Calculated properties

compound; symmetry; case; method; remark; result
monoclinic RbO8(100) surface; C2/m, no. 12; thickness t = 10.5 Å; GGA-PBEsol; -; work function φ 4.83 eV
PdAu2Sn4; C2/m; (110) surface, 11.7 Å film; r²SCAN+D3(BJ)-ATM; doubtful: it includes the strain energy of another functional's geometry; surface formation energy 0.96 J/m^2
orthorhombic CdSn7O8; Amm2, no. 38; neutral vacant Sn site (site 3 of 5), 32-atom supercell, elemental reference states; LDA; doubtful: it includes the strain energy of another functional's geometry; ΔE_f 2.88 eV
rhombohedral Ti2PdCu2Zn2(10-11) surface; R-3m, no. 166; thickness t = 7.2 Å; GGA-PBEsol; -; "D(E) averaged from about 0.2 eV below to about 0.2 eV above E_F 0.702 states/eV per atom; largest on-site spin moment 0.000 Bohr magnetons"
orthorhombic AlVO4(110) surface; Cmcm, no. 63; thickness t = 13.6 Å; WC; -; CBM depth below vacuum 6.41 eV
tetragonal BaZrIr(100) surface; P4/nmm, no. 129; thickness t = 7.0 Å; optB88-vdW; doubtful: it includes the strain energy of another functional's geometry; surface formation energy 1.16 J/m^2
cubic TiCu2; Fd-3m, no. 227; substitutional Pd on the Cu site, 1 in every 16 substituted; LDA; -; "D(E) averaged from about 0.4 eV below to about 0.4 eV above E_F 1.186 states/eV per atom; spin polarization near the Fermi level 31.91 %; net spin magnetic moment per cell 11.8 Bohr magnetons; largest on-site spin moment 1.201 Bohr magnetons"
tetragonal BaMn2PAs; I4mm, no. 107; -; optB88-vdW; -; "D(E) averaged from about 0.2 eV below to about 0.2 eV above E_F 0.638 states/eV per atom; spin polarization near the Fermi level -29.34 %; largest on-site spin moment 1.561 Bohr magnetons"
tetragonal MgZrSn(001) surface; P4/nmm, no. 129; thickness t = 7.8 Å; r²SCAN; -; "mean nearest-neighbour (NN) spacing 2.923 Å; film thickness measured between the outermost atomic centers 5.299 Å; minimum atomic pair distance r_min 2.922 Å"
hexagonal Sr2RuGa3; P63/mmc, no. 194; -; GGA-PBEsol; -; D(E) averaged from about 0.4 eV below to about 0.4 eV above E_F 0.579 states/eV per atom
IrInO4; P2/c; neutral In vacancy, 24-atom cell; vdW-DF2; -; D(E) averaged from about 0.4 eV below to about 0.4 eV above E_F 0.636 states/eV per atom
Cu2ZnBr4; I-42m; (101) surface, 10.0 Å film; LDA; -; calculated direct band gap 1.888 eV
rhombohedral Mn2AuC(11-20) surface; R-3m, no. 166; thickness t = 5.8 Å; r²SCAN; doubtful; work function φ 4.15 eV
K3Pt2O4; Cmcm; -; r²SCAN+SOC; -; D(E) averaged from about 0.4 eV below to about 0.4 eV above E_F 0.390 states/eV per atom
double perovskite Ba2ScSbO6; -; substitutional Sn on the Sb site, 1 in every 4 substituted; HLE16; doubtful; "net spin magnetic moment per cell 0.293 Bohr magnetons; largest on-site spin moment 0.034 Bohr magnetons"
orthorhombic Au2ZnAl2(010) surface; Pmmn, no. 59; thickness t = 4.3 Å; GGA-PBEsol; -; calculated energy band gap 0.00 eV
trigonal LuAgTe2; P-3m1, no. 164; -; PET-OMAD-S (machine-learned potential); -; enthalpy of formation -0.70 eV per atom
LaIr2SnSb; P4/nmm; (100) surface, 6.6 Å film; HISS+SOC; -; work function φ 4.03 eV
monoclinic Ti4PdCo; P2/m, no. 10; -; r²SCAN; -; V/N 15.1 A^3/atom
cubic Ca2CoWO6; Fm-3m, no. 225; -; PET-OMat-S (machine-learned potential); -; bulk modulus B 149 GPa
alpha-Y2Si2O7; P-1; neutral O vacancy (site 2 of 14), 44-atom cell; HSE; -; "average outward movement of the atoms coordinating the defect site -0.237 Å; max. displacement of host atoms 0.238 Å"
monoclinic Cd4SSe3; C2/m, no. 12; neutral vacant Se site (site 1 of 2), 32 atoms per supercell; r²SCAN; -; D(E) averaged from about 0.4 eV below to about 0.4 eV above E_F 0.110 states/eV per atom
orthorhombic Y3Zn2Al3; Cmcm, no. 63; neutral vacant Y site (next to 5 Al, 6 Y and 4 Zn), 48-atom supercell, elemental reference states; r²SCAN+D3(BJ)-ATM; -; ΔE_f 2.82 eV
orthorhombic MgPtPd4(100) surface; Cmmm, no. 65; thickness t = 5.9 Å; mBEEF; -; work function φ 4.85 eV
tetragonal HfTa2Si2; P4/mbm, no. 127; neutral vacant Si site, 40 atoms per supercell; r²SCAN+SOC; -; D(E) averaged from about 0.4 eV below to about 0.4 eV above E_F 0.296 states/eV per atom
trigonal Sn3SiO8; P3, no. 143; -; SevenNet-0 (machine-learned potential); -; V/N 22.4 A^3/atom
orthorhombic Ni5Si; Pmmn, no. 59; -; r²SCAN+rVV10; -; enthalpy of formation -0.26 eV per atom
tetragonal MoCo3Al2(110) surface; P4/mmm, no. 123; thickness t = 9.7 Å; r²SCAN-L; -; calculated energy band gap 0.00 eV
Sc2N; P63mc; (11-20) surface, 9.6 Å film; r²SCAN; -; "mean nearest-neighbour (NN) spacing 2.125 Å; film thickness measured between the outermost atomic centers 8.176 Å; minimum atomic pair distance r_min 2.015 Å"
orthorhombic Ba2PtSi; Amm2, no. 38; substitutional Rb on the Ba site (next to 6 Ba, 3 Pt and 4 Si), 1 in every 16 substituted; r²SCAN; -; D(E) averaged from about 0.4 eV below to about 0.4 eV above E_F 0.541 states/eV per atom
hexagonal Ti3Ir2NiAl3; P-62m, no. 189; -; r²SCAN+rVV10; doubtful: the average over energy may be far from the value at the Fermi level itself, and can even change the other way; D(E) averaged from about 0.4 eV below to about 0.4 eV above E_F 0.377 states/eV per atom
monoclinic In5P3Sb2; C2, no. 5; -; r²SCAN; -; enthalpy of formation -0.30 eV per atom